Mg2SiO4(100) on a Cu3AsS4(110) substrate / r²SCAN+rVV10 with HSE06 band edges / valence band offset Ev(film) − Ev(substrate) -1.83 eV / conduction band offset Ec(film) − Ec(substrate) 3.99 eV
film of CoSi(110) on Cu2SnS3(010) / r²SCAN+rVV10 with HSE06 band edges (remark: this method failed a lab check: a barrier's change between two metals on one substrate) / Schottky barrier to the conduction band -0.03 eV / Schottky barrier to the valence band 0.64 eV